Relaxed structures from a DFT study of an ordered monolayer of the sulfonic acid C8H18O3S (R-SO3H → RSO3* + H*, R = octyl, H* on a surface anion) on bare tetragonal SrTiO3(001), TiO2-ended

They can include metastable forms, forms that only their symmetry keeps from distorting, and reference structures, such as a clean host or a free molecule. Many lattices were held, and may come from another functional. Learned potentials proposed many of the starting structures, and made any amorphous part.

A slab (24 C, 54 H, 41 O, 3 S, 8 Sr and 12 Ti atoms), relaxed in rev-vdW-DF2 with the first 20 atoms held:
142
Lattice="5.5023 0 0 0 11.0046 0 0 0 42" pbc="T T F"
O 1.368 1.44 1.019
O 4.113 1.425 1.011
O 1.376 4.192 1.007
O 4.133 4.176 1
O 1.368 6.943 1.019
O 4.113 6.927 1.011
O 1.376 9.694 1.007
O 4.133 9.678 1
Ti 2.747 2.672 1.094
Ti 5.495 5.42 1.092
Ti 2.747 8.175 1.094
Ti 5.495 10.922 1.092
Sr 5.501 2.709 2.84
Sr 2.739 5.46 2.839
Sr 5.501 8.211 2.84
Sr 2.739 10.963 2.839
O 5.492 0.015 2.94
O 2.755 2.787 2.94
O 5.492 5.518 2.94
O 2.755 8.289 2.94
O 1.345 1.422 4.823
O 1.342 6.917 4.818
O 4.102 1.354 4.875
O 1.416 4.181 4.943
Ti 5.488 5.494 4.943
O 4.105 6.86 4.871
Ti 2.717 8.21 4.92
Ti 5.47 11.002 4.919
Ti 2.717 2.727 4.959
O 4.171 4.111 4.998
O 4.145 9.614 5.012
O 1.409 9.658 4.952
Sr 2.674 0.073 6.811
Sr 5.475 2.743 6.836
Sr 5.467 8.252 6.796
O 0.107 0.167 6.86
O 2.715 2.642 6.882
Sr 2.74 5.454 6.856
O 0.075 5.652 6.916
O 2.695 8.003 6.897
O 4.028 9.738 8.381
O 1.331 3.971 8.634
O 4.071 4.23 8.677
O 1.267 9.452 8.684
Ti 5.331 0.005 8.772
O 4.244 1.483 8.777
Ti 2.697 8.4 8.772
Ti 0.064 5.321 8.884
O 1.555 1.133 9.002
Ti 2.807 2.826 8.964
O 4.669 7.134 8.955
O 1.905 6.592 9.144
H 5.046 7.624 9.726
H 1.996 0.657 9.776
H 2.35 6.244 9.962
O 3.261 8.742 10.706
O 0.116 5.233 10.833
O 4.989 10.516 10.769
O 2.631 2.889 10.873
O 2.597 0.026 11.113
S 3.661 10.055 11.293
O 3.547 6.247 11.644
O 0.187 7.477 11.806
S 4.98 6.199 11.859
S 2.794 2.791 12.409
H 1.429 0.873 12.663
O 4.006 2.041 12.701
H 0.501 2.39 12.668
O 2.699 4.109 12.99
C 3.886 9.78 13.025
C 1.401 1.896 13.055
H 4.781 9.142 13.105
H 5.151 4.326 13.207
H 2.544 8.104 13.276
H 1.739 9.675 13.328
C 5.354 5.388 13.405
H 4.093 10.79 13.417
H 0.935 5.515 13.551
C 2.648 9.136 13.652
H 3.457 6.009 14.204
C 1.484 1.95 14.587
C 4.489 5.877 14.564
H 4.897 1.519 14.934
H 2.469 1.565 14.915
H 1.434 3.002 14.918
H 4.848 6.853 14.933
H 0.437 0.088 14.962
C 2.745 9.163 15.178
C 0.378 1.148 15.274
H 4.292 3.847 15.254
H 1.613 7.356 15.526
H 3.706 8.719 15.5
H 0.633 8.829 15.511
H 2.762 10.212 15.53
C 4.483 4.843 15.696
C 1.6 8.412 15.856
H 5.484 4.79 16.17
H 2.431 5.176 16.26
C 0.461 1.232 16.799
C 3.42 5.117 16.758
H 1.449 0.858 17.137
H 0.415 2.294 17.11
H 3.873 0.828 17.158
H 3.593 6.106 17.221
H 4.895 10.394 17.171
H 3.202 3.057 17.373
C 1.663 8.473 17.382
C 4.856 0.446 17.498
H 0.57 6.64 17.738
H 2.64 8.079 17.722
H 5.065 8.094 17.734
H 1.634 9.53 17.709
C 3.369 4.045 17.846
C 0.541 7.696 18.069
H 4.357 3.981 18.344
H 1.301 4.355 18.398
C 2.289 4.292 18.898
C 4.916 0.507 19.023
H 0.396 0.128 19.37
H 2.823 0.097 19.356
H 4.865 1.562 19.352
H 2.456 5.279 19.37
H 3.844 9.666 19.351
H 2.046 2.235 19.505
C 0.608 7.747 19.597
C 3.8 10.714 19.698
H 1.578 7.333 19.931
H 0.599 8.802 19.928
C 2.236 3.214 19.98
H 4.973 5.922 19.957
H 3.991 7.406 19.98
C 4.969 6.981 20.264
H 3.23 3.134 20.46
H 0.171 3.552 20.598
C 1.177 3.483 21.047
C 3.863 10.755 21.223
H 5.04 7.013 21.363
H 3.787 0.786 21.595
H 1.37 4.435 21.568
H 4.817 10.341 21.591
H 3.047 10.172 21.679
H 1.149 2.683 21.804

A slab (24 C, 54 H, 41 O, 3 S, 8 Sr and 12 Ti atoms), relaxed in rev-vdW-DF2 with the first 20 atoms held:
142
Lattice="5.5023 0 0 0 11.0046 0 0 0 42" pbc="T T F"
O 1.368 1.44 1.019
O 4.113 1.425 1.011
O 1.376 4.192 1.007
O 4.133 4.176 1
O 1.368 6.943 1.019
O 4.113 6.927 1.011
O 1.376 9.694 1.007
O 4.133 9.678 1
Ti 2.747 2.672 1.094
Ti 5.495 5.42 1.092
Ti 2.747 8.175 1.094
Ti 5.495 10.922 1.092
Sr 5.501 2.709 2.84
Sr 2.739 5.46 2.839
Sr 5.501 8.211 2.84
Sr 2.739 10.963 2.839
O 5.492 0.015 2.94
O 2.755 2.787 2.94
O 5.492 5.518 2.94
O 2.755 8.289 2.94
O 4.187 1.441 4.82
O 4.181 6.94 4.845
O 1.431 1.332 4.928
Ti 2.76 2.73 4.913
O 4.069 4.185 4.884
Ti 5.489 5.506 4.915
O 1.415 6.823 4.927
O 4.063 9.692 4.895
Ti 5.482 11.001 4.948
O 1.329 4.085 5.002
Ti 2.768 8.252 4.966
O 1.316 9.585 4.982
Sr 5.47 2.762 6.804
Sr 2.783 5.578 6.792
Sr 0.027 8.278 6.848
Sr 2.757 10.983 6.849
O 5.363 0.056 6.887
O 2.918 2.631 6.881
O 5.318 5.553 6.896
O 2.841 8.176 6.889
O 1.506 4.213 8.395
O 1.151 1.478 8.664
O 1.255 6.954 8.702
O 1.471 9.718 8.689
Ti 2.556 2.742 8.756
Ti 0.172 5.557 8.792
O 4.253 9.419 8.757
Ti 0.081 10.935 8.889
O 3.74 1.015 9.033
O 4.33 3.727 8.966
O 3.928 6.562 9.044
Ti 2.796 8.371 8.976
H 3.28 0.561 9.782
H 4.691 3.315 9.805
H 3.487 6.087 9.82
O 0.583 5.039 10.74
O 2.161 3.126 10.751
O 0.076 0.066 10.85
O 2.697 8.371 10.885
O 2.992 5.372 11.168
O 5.042 2.432 11.327
S 1.85 4.478 11.307
S 4.837 1.055 11.772
O 3.453 0.638 11.903
S 2.291 8.255 12.374
O 1.187 7.318 12.502
H 3.932 6.596 12.675
H 4.576 8.235 12.892
O 2.082 9.565 12.938
H 1.268 0.883 13.029
C 1.519 4.27 13.033
H 0.574 3.708 13.07
C 3.742 7.568 13.149
C 0.207 0.944 13.325
H 2.779 2.548 13.368
H 1.344 5.302 13.379
H 3.614 4.102 13.531
H 0.013 1.925 13.79
C 2.668 3.575 13.755
H 5.493 9.859 13.83
C 5.351 10.839 14.304
H 4.296 10.921 14.618
C 3.527 7.45 14.659
H 4.683 5.635 14.92
H 2.559 6.951 14.861
H 1.84 0.002 15.082
H 0.121 7.119 15.088
H 3.457 8.46 15.103
C 2.433 3.553 15.266
C 4.649 6.66 15.339
H 1.449 3.094 15.484
C 0.811 10.984 15.489
H 3.543 1.738 15.643
H 2.378 4.589 15.651
H 4.51 3.219 15.772
H 0.644 0.961 15.976
C 3.52 2.781 16.013
H 0.914 8.907 16.075
C 0.747 9.891 16.551
C 4.481 6.587 16.857
H 5.24 9.855 17.007
H 3.503 6.125 17.098
H 0.118 4.77 17.161
H 2.799 10.161 17.155
H 1.07 6.253 17.282
H 4.441 7.613 17.27
C 3.326 2.778 17.528
C 0.093 5.806 17.552
C 1.801 10.121 17.636
H 2.334 2.345 17.766
H 4.419 0.952 17.93
H 3.298 3.821 17.896
H 5.402 2.421 18.022
H 1.643 0.116 18.087
C 4.408 2.003 18.28
H 1.98 8.069 18.305
C 1.824 9.073 18.746
C 5.462 5.771 19.075
H 0.835 9.04 19.246
H 4.488 5.318 19.348
H 3.895 9.353 19.283
H 1.119 3.97 19.36
H 2.054 5.459 19.485
H 5.435 6.806 19.465
C 4.231 2.029 19.798
C 1.086 4.999 19.761
C 2.91 9.341 19.789
H 3.248 1.59 20.054
H 4.191 3.079 20.142
H 5.386 0.228 20.226
H 2.768 10.356 20.203
H 0.822 1.736 20.334
C 5.34 1.284 20.541
H 3.095 7.302 20.547
C 2.928 8.323 20.927
C 0.953 4.956 21.282
H 1.968 8.323 21.47
H 5.186 1.304 21.631
H 0.014 4.463 21.584
H 1.785 4.403 21.747
H 0.945 5.972 21.708
H 3.724 8.543 21.656

A slab (24 C, 54 H, 41 O, 3 S, 8 Sr and 12 Ti atoms), relaxed in rev-vdW-DF2 with the first 20 atoms held:
142
Lattice="5.5023 0 0 0 11.0046 0 0 0 42" pbc="T T F"
O 1.368 1.44 1.019
O 4.113 1.425 1.011
O 1.376 4.192 1.007
O 4.133 4.176 1
O 1.368 6.943 1.019
O 4.113 6.927 1.011
O 1.376 9.694 1.007
O 4.133 9.678 1
Ti 2.747 2.672 1.094
Ti 5.495 5.42 1.092
Ti 2.747 8.175 1.094
Ti 5.495 10.922 1.092
Sr 5.501 2.709 2.84
Sr 2.739 5.46 2.839
Sr 5.501 8.211 2.84
Sr 2.739 10.963 2.839
O 5.492 0.015 2.94
O 2.755 2.787 2.94
O 5.492 5.518 2.94
O 2.755 8.289 2.94
O 4.204 1.458 4.848
Ti 2.758 2.731 4.932
O 4.054 4.217 4.865
Ti 5.485 5.488 4.907
O 4.203 6.966 4.869
O 1.304 9.563 4.95
O 4.036 9.711 4.863
Ti 5.467 10.983 4.949
O 1.438 1.321 4.969
O 1.306 4.08 4.965
O 1.438 6.82 4.973
Ti 2.76 8.252 4.958
Sr 5.474 2.754 6.822
Sr 2.789 5.563 6.803
Sr 5.492 8.281 6.841
Sr 2.704 11.001 6.837
O 2.912 2.734 6.856
O 5.332 5.506 6.904
O 2.889 8.254 6.924
O 5.367 10.925 6.875
O 1.542 4.197 8.422
O 1.253 1.453 8.614
O 1.243 6.966 8.691
O 1.506 9.725 8.713
O 3.957 1.161 8.78
Ti 2.629 2.698 8.792
Ti 0.158 5.478 8.785
Ti 5.438 0.132 8.893
Ti 2.568 8.33 8.947
O 4.383 3.778 9.014
O 3.962 6.517 9.034
O 4.401 9.287 8.99
H 4.73 3.336 9.848
H 3.53 6.076 9.829
H 4.82 8.879 9.781
O 2.161 3.11 10.745
O 0.618 5.055 10.745
O 5.492 0.1 10.851
O 2.666 8.271 10.878
O 3.029 5.339 11.196
O 4.994 2.46 11.331
S 1.871 4.467 11.317
S 4.783 1.089 11.807
O 3.414 0.695 12.03
S 2.237 8.233 12.362
O 1.126 7.304 12.508
H 3.882 6.595 12.728
H 4.508 8.243 12.931
O 2.02 9.564 12.868
H 1.274 0.885 12.993
C 1.518 4.26 13.039
H 0.575 3.696 13.067
C 3.675 7.573 13.183
C 0.224 0.971 13.318
H 2.78 2.549 13.415
H 1.332 5.295 13.371
H 3.608 4.108 13.557
H 0.063 1.955 13.79
C 2.662 3.581 13.783
H 5.471 9.892 13.836
C 5.358 10.878 14.308
H 4.308 10.985 14.632
C 3.448 7.476 14.692
H 2.483 6.973 14.895
H 4.617 5.673 14.968
H 0.045 7.165 15.12
H 3.371 8.491 15.122
H 1.856 10.991 15.073
C 2.421 3.581 15.293
C 4.577 6.701 15.379
H 1.434 3.13 15.513
C 0.829 11.003 15.485
H 3.524 1.765 15.676
H 2.371 4.622 15.667
H 4.494 3.242 15.806
H 0.695 0.989 15.964
C 3.502 2.808 16.046
H 0.878 8.93 16.094
C 0.733 9.923 16.558
C 4.418 6.637 16.898
H 5.222 9.917 17.007
H 3.439 6.182 17.148
H 0.05 4.816 17.191
H 2.785 10.161 17.172
H 1.008 6.294 17.312
H 4.388 7.666 17.307
C 3.305 2.806 17.56
C 0.03 5.85 17.586
C 1.784 10.14 17.648
H 2.311 2.377 17.795
H 3.281 3.848 17.929
H 4.391 0.976 17.96
H 1.641 0.14 18.092
H 5.378 2.44 18.06
C 4.382 2.025 18.313
H 1.926 8.09 18.329
C 1.785 9.098 18.763
C 5.408 5.81 19.109
H 0.794 9.084 19.259
H 3.858 9.35 19.307
H 1.052 3.998 19.379
H 4.432 5.363 19.386
H 2 5.479 19.504
H 5.392 6.843 19.505
C 4.197 2.048 19.831
C 1.031 5.026 19.785
C 2.87 9.356 19.809
H 3.213 1.61 20.081
H 4.157 3.097 20.176
H 2.742 10.376 20.216
H 5.349 0.244 20.259
H 0.785 1.752 20.38
C 5.3 1.299 20.578
H 3.027 7.321 20.581
C 2.869 8.346 20.954
C 0.907 4.978 21.306
H 1.905 8.361 21.49
H 5.467 4.494 21.613
H 5.139 1.314 21.667
H 0.915 5.993 21.736
H 3.663 8.561 21.687
H 1.736 4.413 21.763

A slab (8 C, 18 H, 19 O, 1 S, 4 Sr and 6 Ti atoms), relaxed in rev-vdW-DF2 with the first 10 atoms held:
56
Lattice="5.5023 0 0 0 5.5023 0 0 0 42" pbc="T T F"
O 1.368 1.44 1.019
O 4.113 1.425 1.011
O 1.376 4.192 1.007
O 4.133 4.176 1
Ti 2.747 2.672 1.094
Ti 5.495 5.42 1.092
Sr 5.501 2.709 2.84
Sr 2.739 5.46 2.839
O 5.492 0.015 2.94
O 2.755 2.787 2.94
O 4.201 1.466 4.797
O 1.435 1.336 4.896
Ti 2.752 2.68 4.931
O 4.057 4.212 4.915
Ti 5.463 5.463 4.936
O 1.317 4.092 5.039
Sr 2.714 5.462 6.843
O 5.357 0.185 6.881
O 2.924 2.599 6.886
Sr 5.46 2.702 6.86
O 1.326 4.078 8.429
O 1.496 1.339 8.737
O 4.087 4.248 8.718
Ti 2.61 2.733 8.804
Ti 5.482 5.36 8.803
O 4.311 1.56 9.249
H 4.789 2.032 9.981
O 2.292 3.284 10.813
O 0.499 5.016 10.789
S 1.031 3.781 11.445
O 0.023 2.741 11.598
H 2.406 0.664 12.208
H 3.588 4.948 12.72
C 1.527 4.369 13.045
C 2.63 5.425 12.996
H 0.598 4.779 13.474
H 3.825 2.348 13.637
H 1.816 3.477 13.624
C 2.723 0.62 14.356
H 4.833 1.114 14.374
H 1.76 1.134 14.55
C 3.86 1.632 14.479
H 4.896 4.134 15.191
H 2.822 5.366 15.159
C 3.814 2.373 15.817
H 0.414 2.878 15.905
H 2.839 2.893 15.911
C 4.939 3.388 16.008
H 3.839 1.638 16.645
H 0.512 0.376 16.729
C 4.887 4.115 17.352
H 3.914 4.634 17.445
H 1.502 4.616 17.494
C 0.522 5.12 17.53
H 4.914 3.37 18.169
H 0.453 0.147 18.494

A slab (8 C, 18 H, 19 O, 1 S, 4 Sr and 6 Ti atoms), relaxed in rev-vdW-DF2 with the first 10 atoms held:
56
Lattice="5.5023 0 0 0 5.5023 0 0 0 42" pbc="T T F"
O 1.368 1.44 1.019
O 4.113 1.425 1.011
O 1.376 4.192 1.007
O 4.133 4.176 1
Ti 2.747 2.672 1.094
Ti 5.495 5.42 1.092
Sr 5.501 2.709 2.84
Sr 2.739 5.46 2.839
O 5.492 0.015 2.94
O 2.755 2.787 2.94
O 4.211 1.48 4.797
O 1.442 1.328 4.899
Ti 2.762 2.684 4.931
O 4.042 4.224 4.91
Ti 5.472 5.465 4.936
O 1.307 4.087 5.044
Sr 5.476 2.715 6.85
O 5.328 0.17 6.882
O 2.917 2.582 6.887
Sr 2.743 5.488 6.86
O 1.392 4.144 8.417
O 1.324 1.424 8.709
O 4.173 4.078 8.716
Ti 2.588 2.73 8.797
Ti 5.484 5.34 8.796
O 4.009 1.261 9.295
H 3.559 0.805 10.059
O 2.259 3.254 10.807
O 0.523 5.04 10.782
S 1.76 4.514 11.436
O 2.797 0.022 11.595
H 4.874 3.143 12.22
H 0.596 1.96 12.711
C 0.122 2.915 12.997
C 1.178 4.02 13.04
H 0.77 4.949 13.471
H 2.073 3.732 13.615
H 3.208 1.719 13.651
H 4.446 0.704 14.373
C 4.943 2.814 14.365
C 3.93 1.677 14.489
H 4.432 3.776 14.573
H 1.431 0.64 15.196
H 0.206 2.706 15.158
C 3.194 1.714 15.831
H 2.677 2.689 15.935
H 2.685 5.113 15.9
C 2.177 0.589 16.012
H 3.932 1.678 16.656
H 5.19 5.009 16.725
C 1.451 0.629 17.357
H 0.933 1.601 17.459
H 0.95 4.013 17.482
C 0.446 4.993 17.525
H 2.197 0.594 18.173
H 5.419 5.054 18.49

A slab (8 C, 18 H, 19 O, 1 S, 4 Sr and 6 Ti atoms), relaxed in rev-vdW-DF2 with the first 10 atoms held:
56
Lattice="5.5023 0 0 0 5.5023 0 0 0 42" pbc="T T F"
O 1.368 1.44 1.019
O 4.113 1.425 1.011
O 1.376 4.192 1.007
O 4.133 4.176 1
Ti 2.747 2.672 1.094
Ti 5.495 5.42 1.092
Sr 5.501 2.709 2.84
Sr 2.739 5.46 2.839
O 5.492 0.015 2.94
O 2.755 2.787 2.94
O 4.19 1.456 4.799
O 1.425 1.339 4.889
Ti 2.76 2.691 4.93
O 4.062 4.202 4.922
Ti 5.478 5.473 4.936
O 1.323 4.098 5.038
Sr 5.478 2.719 6.832
Sr 2.757 5.497 6.831
O 5.344 0.177 6.882
O 2.894 2.573 6.885
O 1.406 4.166 8.402
O 4.193 4.047 8.701
O 1.288 1.452 8.765
Ti 2.589 2.76 8.811
Ti 0.006 5.337 8.811
O 3.952 1.206 9.294
H 3.373 0.623 9.834
O 2.339 3.355 10.758
O 0.471 4.987 10.778
H 5.148 2.448 11.3
S 1.312 4.055 11.61
C 0.231 2.758 12.184
H 0.907 1.93 12.459
O 1.92 4.752 12.714
H 3.307 1.738 12.947
H 4.238 4.062 13.066
C 4.856 3.195 13.354
C 3.952 2.039 13.793
H 4.575 1.152 14.023
H 5.5 3.512 14.193
H 1.549 0.926 14.543
H 2.475 3.274 14.779
C 3.083 2.378 15.007
C 2.171 1.219 15.41
H 2.789 0.327 15.635
H 3.734 2.656 15.859
H 5.228 0.095 16.058
H 0.647 2.41 16.386
C 1.262 1.514 16.601
C 0.342 0.34 16.944
H 0.959 4.945 17.14
H 1.875 1.771 17.487
H 4.313 1.506 17.971
C 4.935 0.611 18.142
H 4.257 5.267 18.339
H 0.024 0.788 19.055

A slab (16 C, 36 H, 54 O, 2 S, 12 Sr and 18 Ti atoms), relaxed in rev-vdW-DF2 with the first 30 atoms held:
138
Lattice="-5.5023 11.0046 0 -5.5023 -5.5023 0 0 0 42" pbc="T T F"
O -4.134 -4.062 1.019
O -6.871 -1.326 1
O -4.126 -1.311 1.007
O -1.369 -1.326 1
O -6.892 1.425 1.011
O -4.134 1.44 1.019
O -1.39 1.425 1.011
O -9.629 4.192 1.007
O -6.871 4.176 1
O -4.126 4.192 1.007
O -6.892 6.927 1.011
O -4.134 6.943 1.019
Ti -5.51 -0.082 1.092
Ti -8.258 2.672 1.094
Ti -2.755 2.672 1.094
Ti -5.51 5.42 1.092
Ti -8.258 8.175 1.094
Ti -5.51 10.922 1.092
Sr -5.503 -2.794 2.84
Sr -2.763 -0.042 2.839
Sr -5.503 2.709 2.84
Sr -8.266 5.46 2.839
Sr -2.763 5.46 2.839
Sr -5.503 8.211 2.84
O -2.747 -2.715 2.94
O -5.512 0.015 2.94
O -0.01 0.015 2.94
O -8.249 2.787 2.94
O -2.747 2.787 2.94
O -5.512 5.518 2.94
O -4.239 -1.48 4.815
O -4.222 4.02 4.838
O -9.75 4.05 4.849
O -6.985 -1.258 4.936
O -1.487 -1.248 4.91
O -4.008 1.284 4.915
Ti -8.264 2.712 4.941
Ti -2.772 2.725 4.885
O -6.976 4.243 4.915
Ti -5.51 5.458 4.95
O -9.531 6.787 4.923
O -4.026 6.788 4.884
Ti -5.52 10.955 4.879
Ti -2.782 -2.775 4.958
Ti -5.506 -0.057 4.957
O -6.772 1.482 4.986
O -1.275 1.504 4.973
O -6.784 6.986 5.018
O -8.351 2.86 6.846
Sr -5.513 -2.75 6.893
O -2.874 -2.576 6.897
O -5.337 -0.119 6.89
Sr -2.772 -0.03 6.898
Sr -5.53 2.736 6.867
O -2.823 2.867 6.913
O -5.328 5.385 6.89
O -10.976 5.458 6.882
Sr -8.282 5.451 6.865
Sr -2.79 5.497 6.883
Sr -5.504 8.232 6.883
O -6.926 1.347 8.445
O -6.916 6.845 8.447
O -4.193 -3.988 8.748
Ti -2.732 2.649 8.74
O -6.747 4.098 8.713
Ti -5.524 10.928 8.721
O -6.76 -1.392 8.807
O -1.415 1.347 8.809
O -4.155 1.505 8.786
Ti -8.352 2.724 8.831
O -4.159 6.984 8.764
O -6.781 9.605 8.843
Ti -5.676 0.078 8.851
O -9.52 4.246 8.899
Ti -5.648 5.495 8.853
Ti -8.261 8.106 8.857
O -3.924 -1.175 9.233
O -3.934 4.296 9.269
H -3.292 -0.552 9.654
H -3.44 4.828 9.949
H -5.213 8.601 10.625
O -7.772 2.36 10.776
O -6.006 5.99 10.832
O -7.871 7.622 10.815
O -5.972 0.633 10.853
H -10.491 5.597 11.094
S -7.259 1.116 11.448
H -5.099 -2.804 11.454
O -8.268 0.07 11.531
H -1.67 1.19 11.599
S -6.697 7.085 11.589
H -1.699 -1.185 11.671
C -5.552 8.455 11.662
C -10.961 5.495 12.1
H -5.865 3.423 12.195
C -6.252 9.694 12.218
H -4.698 8.113 12.268
C -5.681 -2.944 12.385
H -6.458 -2.155 12.38
C -0.872 1.194 12.367
H -3.63 -1.105 12.793
H -10.094 5.491 12.786
O -7.083 6.675 12.917
H -4.757 2.288 12.995
C -6.843 1.698 13.073
C -5.748 2.768 13.076
H -1.384 1.035 13.336
H -6.518 9.528 13.275
H -4.796 5.256 13.415
H -7.796 2.096 13.457
H -3.935 -3.463 13.575
C -4.776 -2.746 13.602
C -4.207 -1.332 13.708
H -5.039 -0.605 13.721
H -6.585 0.802 13.66
C -5.855 3.627 14.34
H -4.38 7.436 14.337
H -6.865 4.076 14.357
C -4.831 4.761 14.401
H -5.352 -2.972 14.522
H -3.816 4.354 14.578
C -3.337 -1.137 14.948
H -2.511 -1.868 14.967
H -2.897 -0.127 14.99
H -9.634 4.353 15.059
H -5.778 2.991 15.244
H -6.252 6.074 15.334
C -4.354 7.075 15.384
C -5.19 5.8 15.467
H -8.795 1.351 15.61
H -3.925 -1.285 15.869
C -9.573 4.002 16.105
H -5.92 8.376 16.087
H -8.505 3.869 16.344
C -4.848 8.201 16.293
H -5.102 5.358 16.478
H -9.962 4.806 16.747
H -4.788 7.877 17.348

A slab (16 C, 36 H, 54 O, 2 S, 12 Sr and 18 Ti atoms), relaxed in rev-vdW-DF2 with the first 30 atoms held:
138
Lattice="-5.5023 11.0046 0 -5.5023 -5.5023 0 0 0 42" pbc="T T F"
O -4.134 -4.062 1.019
O -6.871 -1.326 1
O -4.126 -1.311 1.007
O -1.369 -1.326 1
O -6.892 1.425 1.011
O -4.134 1.44 1.019
O -1.39 1.425 1.011
O -9.629 4.192 1.007
O -6.871 4.176 1
O -4.126 4.192 1.007
O -6.892 6.927 1.011
O -4.134 6.943 1.019
Ti -5.51 -0.082 1.092
Ti -8.258 2.672 1.094
Ti -2.755 2.672 1.094
Ti -5.51 5.42 1.092
Ti -8.258 8.175 1.094
Ti -5.51 10.922 1.092
Sr -5.503 -2.794 2.84
Sr -2.763 -0.042 2.839
Sr -5.503 2.709 2.84
Sr -8.266 5.46 2.839
Sr -2.763 5.46 2.839
Sr -5.503 8.211 2.84
O -2.747 -2.715 2.94
O -5.512 0.015 2.94
O -0.01 0.015 2.94
O -8.249 2.787 2.94
O -2.747 2.787 2.94
O -5.512 5.518 2.94
O -4.24 -1.479 4.82
O -9.751 4.049 4.832
O -4.221 4.016 4.832
O -6.988 -1.262 4.918
O -1.487 -1.247 4.911
O -4.012 1.285 4.921
Ti -8.268 2.724 4.947
Ti -2.772 2.726 4.884
O -6.977 4.244 4.914
O -9.536 6.786 4.918
O -4.025 6.79 4.897
Ti -5.517 10.955 4.88
Ti -2.776 -2.773 4.953
Ti -5.509 -0.054 4.954
O -6.785 1.489 4.996
O -1.275 1.497 5
Ti -5.505 5.459 4.951
O -6.779 6.98 4.998
Sr -8.273 5.479 6.846
Sr -5.496 -2.742 6.896
O -2.84 -2.612 6.873
O -5.379 -0.111 6.875
Sr -2.796 -0.042 6.913
Sr -5.526 2.735 6.872
O -8.38 2.912 6.866
O -2.829 2.891 6.91
O -10.924 5.409 6.901
O -5.333 5.381 6.886
Sr -2.773 5.483 6.877
Sr -5.515 8.221 6.874
O -6.907 1.324 8.44
O -6.926 6.846 8.447
O -4.175 -4.039 8.749
Ti -0.101 -0.003 8.726
Ti -2.778 2.677 8.733
O -6.775 4.111 8.745
O -6.771 -1.408 8.827
O -1.41 1.351 8.772
O -4.151 1.513 8.753
Ti -8.182 2.568 8.816
Ti -5.684 5.564 8.843
O -4.158 7.011 8.756
O -6.716 9.577 8.831
Ti -2.845 -2.794 8.863
O -4.005 -1.27 8.95
Ti -5.515 -0.097 8.873
O -9.429 4.352 9.214
O -3.93 4.292 9.262
H -8.786 4.96 9.641
H -3.429 4.811 9.946
H -5.236 8.664 10.681
O -5.886 0.555 10.809
O -7.709 2.262 10.813
O -6.015 6.049 10.847
O -7.922 7.636 10.793
H -10.63 5.728 11.165
S -7.165 1.014 11.447
O -8.161 -0.044 11.536
H -1.799 -1.112 11.562
S -6.745 7.131 11.589
H -5.216 -2.695 11.661
H -1.783 1.32 11.721
C -5.641 8.531 11.694
C -0.095 0.059 12.161
H -5.789 3.318 12.155
C -6.402 9.762 12.188
H -4.822 8.222 12.364
C -0.99 1.257 12.493
C -5.762 -2.904 12.602
H -6.517 -2.101 12.702
H -10.242 5.501 12.855
O -7.149 6.706 12.907
H -4.637 2.239 12.967
C -5.645 2.682 13.046
H -3.753 -1.072 13.119
C -6.699 1.57 13.067
H -6.754 9.586 13.218
H -4.785 5.219 13.342
H -1.513 1.053 13.448
H -7.65 1.922 13.499
H -3.951 -3.543 13.62
H -6.38 0.672 13.618
C -4.792 -2.847 13.785
C -4.221 -1.454 14.045
H -5.048 -0.758 14.28
C -5.773 3.56 14.295
H -6.796 3.979 14.312
C -4.781 4.723 14.329
H -4.294 7.393 14.301
H -3.751 4.344 14.478
H -5.314 -3.197 14.699
H -2.392 -2.153 14.996
H -9.526 4.299 15.064
C -3.211 -1.442 15.193
H -5.671 2.943 15.209
H -2.77 -0.444 15.346
H -6.195 6.039 15.271
C -4.282 7.017 15.344
C -5.136 5.751 15.405
H -8.728 1.272 15.574
H -3.687 -1.747 16.139
C -9.472 3.93 16.103
H -5.833 8.328 16.064
H -8.406 3.781 16.342
C -4.764 8.136 16.268
H -5.056 5.296 16.411
H -9.852 4.728 16.758
H -4.71 7.794 17.318
